Computed values

Compound & Space group & System & Theory & Remark & Result \\
\hline
ZrN & #225 & migration of the iron interstitial & r2SCAN & - & net Bader charge of the Fe atom in the transition state -0.07 e; magnetic moment of Fe at the transition state 0 μB; saddle-point relaxation volume 16.1 Å3; shortest Fe–N separation in the transition-state geometry 1.87 Å; shortest Fe–Zr separation in the transition-state geometry 2.02 Å \\
one adsorbed Ti atom on a (111)-oriented Cu substrate compressed by 3% along both in-plane directions & - & - & r2SCAN+rVV10 & - & d(ad–Cu), shortest, most stable site 2.44 Å; z$_{ad}$ − z$_{top}$(clean) at the lowest-energy site 1.94 Å; q$_{Bader}$ at the most stable adsorption site 1.00 e; magnitude of the adatom's Hirshfeld magnetic moment (spin only) at the lowest-energy site 1.93 μB \\
AlGa$_{7}$As$_{8}$ & #216 & point defect Ni$_{\mathrm{Al}}$, chemically ordered alloy & HSE06 & unreliable, as a larger cell changes the relaxation energy greatly; this method missed its lab check on levels & reorganization energy for electron capture by the q = 0 defect 0.15 eV; average phonon energy for electron capture in charge state 0 21 meV \\
substrate-free ultrathin HfO$_{2}$ film (polar orthorhombic Pmn21 parent phase, (100) orientation, 8 cation layers) & - & indexing cell 3.4 Å × 5.1 Å × 3.8 Å, H$_{2}$O uptake of 3 per 39 Å² per side & LDA on r2SCAN+rVV10 geometries & not checked against measurements; sensitive to the arrangement of H & absolute value of the vacuum-level discontinuity across the film 0.00 eV \\
regular N site near the Si$_{4}$O$_{5}$N$_{2}$/Si(001) interface & - & 0.6 Å into the Si from interface 1, total charge +1, reaction: H in a bond of the channel → H on the interface's N & r2SCAN + transition-state theory with a kT/h prefactor & one path at one site in one model; not checked against measurements & log10 k$_{f}$ (k$_{f}$ in s⁻¹, ZPE-corrected) at 125 °C -3.5; log10 k$_{f}$ (k$_{f}$ in s⁻¹, ZPE-corrected) at 400 °C 3.4 \\
rupture of the B–O bond of B(OH)F-OSi(OH)$_{3}$ (a molecular model of borosilicate glass) by the H$_{2}$PO$_{4}$⁻ anion in water & - & extra explicit waters: 3, etchant: 1 M, mechanism: associative, path: alternative to the lowest found & ωB97M-V/SMD//B3LYP-D4 & this method missed its lab check; rough, as a constrained structure stands in for a saddle & ΔG‡(25 °C, largest rise from reactants or any earlier minimum) 44.1 kJ/mol \\
(000$\bar{1}$)-oriented 4H-SiC with its surface capped by H atoms & - & reaction NH2(g) + H* → NH3(g) (abstraction by a radical) at a surface C atom, computational cell spanning 0.98 nm^2 & transition-state theory on r2SCAN+rVV10 & this method missed its lab check on barriers & log10 of the reaction rate per free site (s⁻¹) from the gas phase at 1 Torr and 1100 °C 4.7; log10 of the reaction rate per free site (s⁻¹) from the gas phase at 1 Torr and 1350 °C 4.8 \\
BiSbTe$_{3}$ & #10 & point defect Pb$_{\mathrm{Sb}}$, chemically ordered alloy & HSE06 & this method missed its lab check & maximum stable charge state, q$_{max}$ 0.00 e; lowest stable net charge -1 e \\
Pb/GaS monolayer with one upper-face S monovacancy (one Pb atom, no substrate) & - & adsorbed from below & r2SCAN+rVV10 & - & QTAIM charge of Pb 0.65 e; Pb magnetic moment (Hirshfeld) 0.78 μB; total magnetization 0.0 μB; shortest Pb-S distance 2.77 Å \\
amorphous Al2O3 between Mo(110) electrodes with 6.2 more O per nm² & - & Mo atom (bonded to 1 O at 2.47 Å, 1 Cl at 2.48 Å and 9 Mo at 2.53 to 3.23 Å; bonded to the added Cl; in the electrode's outer plane) at interstitial Cl (2.2 Å into the amorphous Al2O3 from the electrode's outer plane) in a stack & r2SCAN ΔSCF & atoms' shifts narrowly missed their lab check; one small model of the interface; the stack has a lower, rebuilt form; includes a wider rearrangement of the stack & Mo 3d5/2 core-electron binding energy (CEBE) from the Fermi level, with one-line calibration to experiment 227.90 eV; Mo 3d XPS chemical shift from the mean line of the electrode interior in the defect-free stack -0.17 eV \\
zinc-blende GaP & F-43m & Si on P's site, in its lowest form at each charge & DD-r2SCAN & not checked against measurements & lowest principal value of the force dipole tensor at defect charge q = 0 (positive when it dilates the crystal) -1.8 eV; middle principal value of the elastic dipole tensor P$_{ij}$ at q = 0 (positive = expands the crystal) 4.5 eV; elastic dipole tensor, max. principal value (q = 0, > 0 for expansion) 4.5 eV \\
gaseous Fe(O2CH) & - & name: (formato)iron & G0W0@ωB97X-D3(BJ)//ωB97X-D3(BJ) & not checked against measurements; a ground state's spin is unsure & electron binding energy of occupied level 7, numbered downward from the highest with degenerate levels taken together 12.6 eV; electron binding energy of occupied level 8, numbered downward from the highest with degenerate levels taken together 13.4 eV; electron binding energy of occupied level 9, numbered downward from the highest with degenerate levels taken together 14.3 eV; electron binding energy of occupied level 10, numbered downward from the highest with degenerate levels taken together 14.6 eV; electron binding energy of occupied level 11, numbered downward from the highest with degenerate levels taken together 14.8 eV; electron binding energy of occupied level 12, numbered downward from the highest with degenerate levels taken together 15.6 eV \\
atomic N adsorbed on bare TaC(100) & - & coverage 0.78 per nm² & r2SCAN+rVV10 & this method missed its lab check & ΔE$_{ads}$ (negative means binding) -5.13 eV; E$_{ad}$ referenced to 0.5 N$_{2}$ -0.34 eV \\
bare iridium (111) substrate & - & band of the rock of CH3 bonded to Si (the 3rd highest in wavenumber of 3 such; one mode per cell) at the reacting site before the step Cl* + SiMe3* → SiMe3Cl (earlier: SiMe3Cl dissociates at its bond to Cl), slab model with a cell area of 1.0 nm² & PBEsol & not checked against measurements & IR intensity per cell with the field normal to the surface 0.0 km/mol \\
Ge & Fd-3m & Ag on Ge's site at the perfect screw dislocation, Burgers vector 1/2⟨110⟩, line along ⟨110⟩, core structure: glide set, reconstructed with a double period, one defect per 16.1 Å of line & r2SCAN & - & d$_{NN}$(Ag) at the dislocation core, q = -1 2.49 Å; q_Löwdin(Ag) at the dislocation core, defect charge q = -1 0.71 e; separation between the most favourable binding site and the centre of the dislocation core in charge state -1 2.9 Å; excess Voronoi cell volume in the defect-free core at its preferred segregation site (charge state -1) 5.4 % \\
2H-WS$_{2}$ & - & H$_{\mathrm{i}}$-Ta$_{\mathrm{W}}$ complex, 2H stacking, cell parameters taken from experiment, defect charge 0 & r2SCAN & such values missed their lab check, which had only other elements & initial-state S 2p BE shift vs. the perfect crystal (avg. of 4 atoms, 2.3 Å from defect center) -0.18 eV; initial-state W 4f BE shift vs. the perfect crystal (avg. of 2 atoms, 2.4 Å from defect center) 0.34 eV; sulfur 2p initial-state chemical shift in binding energy, referenced to the perfect lattice and averaged over the 2 atoms in the lower-valued of 2 distinct sets lying 3.2 Å from the centre of the defect -0.28 eV; sulfur 2p initial-state chemical shift in binding energy, referenced to the perfect lattice and averaged over the 2 atoms in the higher-valued of 2 distinct sets lying 3.2 Å from the centre of the defect 0.14 eV; initial-state W 4f BE shift vs. the perfect crystal (avg. of 2 atoms, 3.3 Å from defect center) -0.06 eV; initial-state W 4f BE shift vs. the perfect crystal (avg. of 2 atoms, 4.0 Å from defect center) -0.12 eV \\
amorphous Si$_{2}$N$_{2}$O surface with 1.7 NH$_{2}$/nm², 3.4 OH/nm² and 3.4 NH/nm² & - & etch step (*N)(*O)2Si(NH2) + HF(g) + HF(g) → (*O)2SiF(NH2) + *NH + HF(g) (HF breaking the Si-N back bond, with a second HF as the proton's relay), cleavage of the 1.72 Å bond of the Si initially coordinated by O at 1.63 and 1.64 Å and N at 1.71 and 1.72 Å, cell area 1.18 nm² & HSE06-D3(BJ)//r2SCAN+rVV10 & not checked against measurements; one patch of a glass that a learned potential made; one site of one small amorphous model; the surface is metastable, as it has a lower form & E$_{coads}$ (both molecules before reaction, negative when bound) -1.64 eV; energy of the separated products relative to the separated reactants for the best site found -0.52 eV \\
polar orthorhombic (Pca21) ZrO$_{2}$ with Y on 3.12% of the cation sites and Cl on 1.56% of the anion sites & - & cell and ions relaxed to zero stress, single Zr$_{31}$YO$_{63}$Cl SQS cell & r2SCAN+rVV10 & - & cell volume normalised by the number of cation sites 34.35 Å3; average polar anion displacement relative to the fluorite structure 0.295 Å \\
the reaction Al(CH3CH(CH2)CH3)(acac)* → Al(CH3CH(CH2)CH3)* + acac* on Al-terminated Ni2Al3(10-11) & - & acac: acetylacetonate & harmonic transition-state theory on rev-vdW-DF2 & this method missed its lab check on barriers & log₁₀ of the forward rate constant k$_{f}$ (s⁻¹) at 200 °C -0.9; log₁₀ of the forward rate constant k$_{f}$ (s⁻¹) at 300 °C 1.7; log₁₀ of the forward rate constant k$_{f}$ (s⁻¹) at 400 °C 3.6; common logarithm of the rate constant of the back reaction in s⁻¹ per site, at 300 °C and unit coverages 3.0 \\
gaseous GaCl(NH3) & - & name: amminechlorogallium & binary-encounter-Bethe (BEB) theory on G0W0 levels//ωB97X-D3(BJ) & not checked against measurements & total electron impact ionisation cross-section at 10 eV 0.273 Å²; total electron impact ionisation cross-section at 12 eV 1.09 Å²; total electron impact ionisation cross-section at 15 eV 2.72 Å²; total electron impact ionisation cross-section at 20 eV 5.10 Å²; total electron impact ionisation cross-section at 30 eV 8.11 Å²; total electron impact ionisation cross-section at 50 eV 10.4 Å² \\
pristine β-Ga$_{2}$O$_{3}$(010) & - & O atom (bonded to H and C, and to Ga of the surface; donating an H bond to O) of intact adsorbed iPrOH, adsorption density 0.73 nm⁻² & r2SCAN on r2SCAN+rVV10 geometries & the surface is metastable, as it has a lower form & ground-state q$_{Bader}$(O) -1.22 e; Bader charge on core-ionised O, counting the hole's positive charge -0.74 e; ΔN$_{Bader}$ of the adsorbate (core-hole state minus ground state, overestimates charge transfer) 0.23 \\
hexagonal La$_{2}$O$_{3}$ & - & H$_{\mathrm{i}}$-Y$_{\mathrm{La}}$ complex, charge 0, spin 1/2, about Cs symmetry, nucleus: O with 4 La at 2.35 to 2.43 Å and 1 H at 2.48 Å, 2.48 Å from the atom with the most spin & r2SCAN on HSE06 geometries & this charge is never the stable one & nuclear quadrupole coupling constant of ¹⁷O -0.33 MHz; local spin population from Voronoi analysis 0.054 electrons \\
bare, unpassivated amorphous Al$_{2}$O$_{3}$ & - & Al atom (bonded to 3 C, and to O of the surface) of intact adsorbed AlMe3, adsorption density 0.90 nm⁻² & r2SCAN ΔSCF on r2SCAN+rVV10 geometries & its lab check passed, but had no case like this; one small patch, and a learned potential made the glass; at best metastable, as a reacted form is lower & Al 2p3/2 core-level shift with respect to the substrate line -1.00 eV; initial-state Al 2p3/2 chemical shift referenced to the substrate signal -1.16 eV; final-state relaxation term in BE(Al 2p3/2) − BE(substrate Al 2p3/2) 0.16 eV \\
rutile SnO2 & P42/mnm & Mo on Sn's site, net spin 1 μB at charge +1 and 2 μB at charge 0 & HSE06 + one-dimensional multiphonon theory & other routes probably dominate; depends on where the coupling is taken; such values missed their lab check badly, and real capture can be far faster & hole-capture cross section of the 0 charge state at 300 K, direct multiphonon process 4.8e-23 cm²; hole-capture cross section of the 0 charge state at 150 K, direct multiphonon process 2e-23 cm²; hole-capture cross section of the 0 charge state at 450 K, direct multiphonon process 2.6e-22 cm²; nonradiative hole capture coefficient at 300 K, direct multiphonon emission, for a centre initially in charge state 0 4.8e-16 cm³/s; E$_{a}$(σ$_{p}$) near 300 K, q = 0 before capture 0.08 eV \\
Al$_{2}$Pt & #225 & lithium diffusing by the vacancy mechanism, on the Al sublattice, in a pair with one Al vacancy & optB86b-vdW on r2SCAN geometries & not checked against measurements & solute–vacancy binding enthalpy at 0 K (positive when the pair is bound) 0.00 eV \\
a-Ga-Zn-O (cation ratio Ga:Zn = 1:1) & - & Ga atom (bonded to 4 O; 3.04 Å from the defect) at an O vacancy with one H 2.8 Å away (charge -1; as H on metal; the missing O was bonded to 2 Ga and 1 Zn; the metals nearest to the vacant site are Ga at 1.5 Å, Zn at 1.9 Å, Ga at 2.1 Å, Zn at 3.3 Å and Ga at 3.4 Å) & r2SCAN & not checked against measurements; a learned potential made the glass; metals trap two of the electrons; without the cell's charged background, about 0.2 eV higher per unit of positive charge; with the core hole its sign may differ & initial-state gallium 1s core-electron binding energy minus its mean value in the film without defects -0.11 eV; initial-state chemical shift of the Ga 1s XPS binding energy from the same atom's defect-free value -0.03 eV \\
a C vacancy with added H near the interface of SiO2 on the polar faces of 4H-SiC & - & 3.8 Å into the 4H-SiC from interface 1, the Si face, (0001), of 4H-SiC against SiO2 & HSE06 & one site in one model & total spin moment in charge state +1 0.00 μB; minimum bond length at the H atom (H–Si bond), charge state +1 1.457 Å; IAO charge of the H atom, charge state +1 -0.17 e \\
SiO$_{2}$/Si(110) & - & Si atom (bonded to 1 F at 1.59 Å, 2 O at 1.60 to 1.61 Å and 1 Si at 2.32 Å; bonded to the added F; 1.3 Å into the amorphous SiO2 from the interface) at a Si dangling bond (backed by two O and one Si) with added F (charge 0; 1.7 Å into the amorphous SiO2 from the interface) in a stack & r2SCAN ΔSCF on HSE06 geometries & atoms' shifts narrowly missed their lab check; one small model of the interface; the frozen core made Si's shifts 12% too large in test molecules; includes this model's interface dipole & BE(Si 2p) − mean BE(Si 2p inside defect-free Si) 2.82 eV \\
gas-phase dissociative ionization e⁻ + Hf(iPr)(NMe2)3 → Hf(NMe2)3 + iPr⁺ + 2 e⁻ & - & - & r2SCAN-D4//ωB97X-D3(BJ) & not checked against measurements & minimum energy thermochemically required for the reaction at 0 K 10.17 eV \\
amorphous In-Ga-Zn-O (In:Ga:Zn = 1:2:1) & - & O atom (of a hydroxyl; neighbours Ga at 1.89 Å (which has 4 O), Ga at 1.97 Å (5 O); H at 0.984 Å; 0.98 Å from the defect) at interstitial H (charge +1; as a hydroxyl; nearest metals Ga at 2.3 Å, Ga at 2.4 Å, In at 2.8 Å, Ga at 2.9 Å and In at 3.0 Å), broadening width 1 eV, energies corrected to reproduce the experimental peak in ZnO & LAK with a full core hole on r2SCAN geometries & not checked against measurements; a learned potential made the glass; includes a lasting rearrangement of the glass & O K-edge σ$_{abs}$ at peak 1 of 2 1.83 Mb; σ$_{abs}$ at O K-edge peak 2 of 2 0.49 Mb \\
amorphous SiO2 on amorphous InGaZnO4 (model 2) & - & In atom (bonded to 4 O at 2.05 to 2.14 Å and 1 Cl at 2.55 Å; bonded to the added Cl; 1.4 Å into the amorphous InGaZnO4 from the interface) at an O vacancy with added Cl (charge +1; 0.4 Å into the amorphous SiO2 from the interface) in a stack & r2SCAN ΔSCF on HSE06 geometries & atoms' shifts narrowly missed their lab check; one small model of the interface; includes a wider rearrangement of the stack & XPS binding-energy shift of In 3d from the same atom's defect-free value 0.60 eV \\
amorphous In-Ga-Zn-O (In:Ga:Zn = 1:4:1) & - & Zn atom (neighbours O at 1.91, 1.97, 2.02 and 2.13 Å; nearest metal In at 3.09 Å; 1.99 Å from the defect) at an O vacancy (charge +2; the missing O was bonded to 2 Ga and 1 Zn; nearest metals Zn at 2.0 Å, Ga at 2.4 Å, Ga at 3.0 Å, Zn at 3.5 Å and In at 3.6 Å) & r2SCAN ΔSCF & not checked against measurements; a learned potential made the glass; without the cell's charged background, about 0.2 eV higher per unit of positive charge & Zn 2p XPS binding energy shift vs. the mean over Zn atoms in the defect-free film 0.49 eV \\